When the reaction N-H* + P(NMe2)3 → N-P(NMe2)2* + HNMe2 (first ligand exchange) on β-Si3N4(0001) with respective NH2 and NH surface densities of 6.0 and 6.0 nm⁻² (1.50 nm² surface cell) is calculated with r²SCAN+rVV10, the d_P–N (newly formed bond, final state) is 1.68 angstrom.